Simulation summary

CoCs₂FS₂ in P3̄m1, No. 164 was studied in PET-OMAD-S (machine-learned potential), where its C44 equals 29.10 GPa, its Poisson's ratio (Voigt–Reuss–Hill average) equals 0.277, its polycrystalline longitudinal elastic wave velocity v_l equals 4.213 km s⁻¹, its transverse sound velocity v_t of the polycrystalline aggregate equals 2.338 km s⁻¹ and its Debye temperature derived from elastic moduli equals 281.1 K.
BeHgMg₂Te₄ in R3m, No. 160 was studied in MACE-MPA-0 (machine-learned potential), where its C44 equals 11.72 GPa, its Poisson's ratio (Voigt–Reuss–Hill average) equals 0.343, its polycrystalline longitudinal elastic wave velocity v_l equals 3.482 km s⁻¹, its transverse sound velocity v_t of the polycrystalline aggregate equals 1.704 km s⁻¹ and its Debye temperature derived from elastic moduli equals 179.6 K.
NbInO2 in R-3m was studied in MACE-MPA-0 (machine-learned potential), where its C44 equals 31.85 GPa, its Poisson's ratio (Voigt–Reuss–Hill average) equals 0.337, its polycrystalline longitudinal elastic wave velocity v_l equals 5.011 km s⁻¹, its transverse sound velocity v_t of the polycrystalline aggregate equals 2.485 km s⁻¹ and its Debye temperature derived from elastic moduli equals 340.3 K.
K4SeTe in R-3m was studied in PET-OMat-S (machine-learned potential), where its C44 equals 7.73 GPa, its Poisson's ratio (Voigt–Reuss–Hill average) equals 0.282, its polycrystalline longitudinal elastic wave velocity v_l equals 3.188 km s⁻¹, its transverse sound velocity v_t of the polycrystalline aggregate equals 1.755 km s⁻¹ and its Debye temperature derived from elastic moduli equals 166.8 K.
CdIn4Sb4S in R3m was studied in PET-OMAD-S (machine-learned potential), where its C44 equals 16.19 GPa, its Poisson's ratio (Voigt–Reuss–Hill average) equals 0.302, its polycrystalline longitudinal elastic wave velocity v_l equals 3.472 km s⁻¹, its transverse sound velocity v_t of the polycrystalline aggregate equals 1.850 km s⁻¹ and its Debye temperature derived from elastic moduli equals 192.3 K.
Within PET-MAD-S 1.6 (machine-learned potential), BGa4P4Sb in R3m is found to have a C44 of 46.49 GPa, a Poisson's ratio (Voigt–Reuss–Hill average) of 0.252, a Vickers hardness (empirical model) of 7.084 GPa, a polycrystalline longitudinal elastic wave velocity v_l of 5.633 km s⁻¹, a transverse sound velocity v_t of the polycrystalline aggregate of 3.242 km s⁻¹ and a Debye temperature derived from elastic moduli of 395.4 K.
Within SevenNet-l3i5 (machine-learned potential), AgCuTi in I4mm, No. 107 is found to have a C44 of 56.41 GPa and a Poisson's ratio (Voigt–Reuss–Hill average) of 0.402.
BaGa₂Rh₃ in P6/mmm, No. 191 was studied in SevenNet-0 (machine-learned potential), where its C44 equals 52.23 GPa, its Poisson's ratio (Voigt–Reuss–Hill average) equals 0.333, its polycrystalline longitudinal elastic wave velocity v_l equals 4.276 km s⁻¹, its transverse sound velocity v_t of the polycrystalline aggregate equals 2.140 km s⁻¹ and its Debye temperature derived from elastic moduli equals 267.9 K.
Within PET-MAD-S 1.6 (machine-learned potential), GePb₂S₂Se in I4/mmm, No. 139 is found to have a C44 of 12.19 GPa, a Poisson's ratio (Voigt–Reuss–Hill average) of 0.299, a polycrystalline longitudinal elastic wave velocity v_l of 3.632 km s⁻¹, a transverse sound velocity v_t of the polycrystalline aggregate of 1.944 km s⁻¹ and a Debye temperature derived from elastic moduli of 219.7 K.
Within SevenNet-0 (machine-learned potential), C₂Nb₃Si₂V in P3m1, No. 156 is found to have a C44 of 87.06 GPa, a Poisson's ratio (Voigt–Reuss–Hill average) of 0.363, a polycrystalline longitudinal elastic wave velocity v_l of 6.498 km s⁻¹, a transverse sound velocity v_t of the polycrystalline aggregate of 3.011 km s⁻¹ and a Debye temperature derived from elastic moduli of 422.9 K.
Within PET-OMat-S (machine-learned potential), In₂LiPS₂ in I4̄m2, No. 119 is found to have a C44 of 27.01 GPa, a Poisson's ratio (Voigt–Reuss–Hill average) of 0.280, a polycrystalline longitudinal elastic wave velocity v_l of 4.331 km s⁻¹, a transverse sound velocity v_t of the polycrystalline aggregate of 2.394 km s⁻¹ and a Debye temperature derived from elastic moduli of 273.9 K.
ScY2P in R-3m was studied in MACE-MPA-0 (machine-learned potential), where its C44 equals 17.56 GPa, its Poisson's ratio (Voigt–Reuss–Hill average) equals 0.306, its polycrystalline longitudinal elastic wave velocity v_l equals 4.583 km s⁻¹, its transverse sound velocity v_t of the polycrystalline aggregate equals 2.422 km s⁻¹ and its Debye temperature derived from elastic moduli equals 266.7 K.